Computed values

- Sr2CoRuO6 (C2/m): r2SCAN+rVV10 crystal density 6.06 g/cm^3, decomposition energy (negative if stable) 1 meV per atom, E_coh 5.40 eV atom⁻¹
- FeCo₃ (P4/mmm): r²SCAN crystal density 8.63 g/cm^3, decomposition energy (negative if stable) 14 meV per atom, E_coh 4.81 eV atom⁻¹, density of states at the Fermi energy 0.72 per eV per atom
- MnB (I4₁/amd): GGA-PBE crystal density 6.58 g/cm^3, decomposition energy (negative if stable) 15 meV per atom, E_coh 5.55 eV atom⁻¹, density of states at the Fermi energy 0.68 per eV per atom; vs measured: MnB (Pnma): density = 6.2 g/cm³ (288 K)
- Pd₂AuSn₆ (Immm): r²SCAN crystal density 8.80 g/cm^3, E_coh 3.70 eV atom⁻¹, density of states at the Fermi energy 0.379 per eV per atom
- Fe2CoPd (Fm-3m): GGA-PBE crystal density 8.89 g/cm^3, decomposition energy (negative if stable) 167 meV per atom, E_coh 4.55 eV atom⁻¹, density of states at the Fermi energy 1.64 per eV per atom
- CrMnAs (R3̄m): r²SCAN crystal density 5.68 g/cm^3, E_coh 3.45 eV atom⁻¹
- NiO₂ (R3̄m): r2SCAN+U crystal density 4.89 g/cm^3
- Cs₂LiLaBi₂ (Ibam): r²SCAN crystal density 5.12 g/cm^3, decomposition energy (negative if stable) 37 meV per atom, E_coh 2.68 eV atom⁻¹
- half-Heusler ThRhSb: GGA-PBE crystal density 9.99 g/cm^3, decomposition energy (negative if stable) -82 meV per atom, E_coh 5.94 eV atom⁻¹
- Ba₇BrClF₁₂ (P6̄): r²SCAN crystal density 5.24 g/cm^3, decomposition energy (negative if stable) 3 meV per atom, E_coh 5.30 eV atom⁻¹
- CaFeO3 (P21/m): r2SCAN+U crystal density 4.46 g/cm^3, decomposition energy (negative if stable) 81 meV per atom
- RbTlO₂ (R3̄m): r²SCAN crystal density 7.94 g/cm^3, decomposition energy (negative if stable) -65 meV per atom, E_coh 3.25 eV atom⁻¹
- Ti₂Zn₄O (P3̄m1): r²SCAN crystal density 6.60 g/cm^3, decomposition energy (negative if stable) 103 meV per atom, E_coh 3.41 eV atom⁻¹, density of states at the Fermi energy 0.59 per eV per atom
- Li₅N₂ (I4₁/amd): r²SCAN crystal density 1.34 g/cm^3, decomposition energy (negative if stable) 198 meV per atom, E_coh 2.73 eV atom⁻¹, density of states at the Fermi energy 0.29 per eV per atom
- K2Mo4O13 (P-1): r²SCAN crystal density 3.91 g/cm^3, decomposition energy (negative if stable) 15 meV per atom, E_coh 5.39 eV atom⁻¹
- Cs₃SrCa₂Bi₃ (Pmmn): r2SCAN+rVV10 crystal density 4.79 g/cm^3, decomposition energy (negative if stable) 5 meV per atom, E_coh 2.73 eV atom⁻¹
- Ba₂PdTeO₆ (Fm3̄m): r²SCAN crystal density 7.06 g/cm^3, decomposition energy (negative if stable) 53 meV per atom, E_coh 4.65 eV atom⁻¹
- ordered KHg₀.₅Cd₀.₅P (Ibam): r2SCAN+rVV10 crystal density 4.93 g/cm^3, decomposition energy (negative if stable) 86 meV per atom, E_coh 2.20 eV atom⁻¹
- Au₅In (R32): r²SCAN crystal density 16.84 g/cm^3, decomposition energy (negative if stable) 0 meV per atom, E_coh 3.35 eV atom⁻¹, density of states at the Fermi energy 0.29 per eV per atom
- Cs3Bi2Br9 (R3m): r2SCAN+rVV10 crystal density 4.92 g/cm^3, decomposition energy (negative if stable) -21 meV per atom, E_coh 2.91 eV atom⁻¹; vs measured: Cs3Bi2Br9 (P-3m1): density = 4.65 g/cm³
- CdP2 (Pna21): GGA-PBE crystal density 4.03 g/cm^3, decomposition energy (negative if stable) -55 meV per atom, E_coh 2.72 eV atom⁻¹; vs measured: density = 4.18 g/cm³ (α, single crystal, X-ray)
- CsLiZnS2 (I-4m2): r2SCAN+rVV10 crystal density 3.96 g/cm^3, decomposition energy (negative if stable) -46 meV per atom, E_coh 3.40 eV atom⁻¹
- Si₃H₇O₂(OH) (P1): r2SCAN+D4 crystal density 1.35 g/cm^3
- Na₂ZnTiO₄ (C222₁): r²SCAN crystal density 3.30 g/cm^3, decomposition energy (negative if stable) 27 meV per atom, E_coh 4.84 eV atom⁻¹
- PrMn₂As₃O₁₂ (P3): r²SCAN crystal density 5.47 g/cm^3, decomposition energy (negative if stable) 35 meV per atom
- BiMnF₈ (Cmmm): r2SCAN+U crystal density 5.21 g/cm^3, decomposition energy (negative if stable) 74 meV per atom
- Ba₄Mo₂O₇ (C2/m): r2SCAN+U crystal density 6.36 g/cm^3, decomposition energy (negative if stable) 48 meV per atom, density of states at the Fermi energy 0.09 per eV per atom
- ThRhP (P3̄m1): r²SCAN crystal density 10.28 g/cm^3, E_coh 6.38 eV atom⁻¹, density of states at the Fermi energy 0.344 per eV per atom
- NbSiS₂Br₆ (P1̄): r2SCAN+D4 crystal density 3.52 g/cm^3, decomposition energy (negative if stable) 9 meV per atom
- TaCoB (Pnma): GGA-PBE crystal density 12.68 g/cm^3, E_coh 7.09 eV atom⁻¹, density of states at the Fermi energy 0.79 per eV per atom
- Rb₂Ba₃Cu₂Sb₂S₁₀ (C2/m): r2SCAN+rVV10 crystal density 4.36 g/cm^3, decomposition energy (negative if stable) -7 meV per atom, E_coh 4.04 eV atom⁻¹
- LaMgPTe (P6₃mc): r²SCAN crystal density 4.42 g/cm^3, decomposition energy (negative if stable) 92 meV per atom, E_coh 4.17 eV atom⁻¹